Simulation summary

We ran HSE06 on the (011) surface of Y6CrGe2S14 (P1) (ending in S over S and Y, from the bulk band edges) and found that its electron affinity is 3.4 eV.

We ran r2SCAN on the Mg2Nb2O7(0 2 1) surface (No. 12) (O-terminated, with O beneath, from the bulk band edges) and found that its electron affinity is 4.7 eV.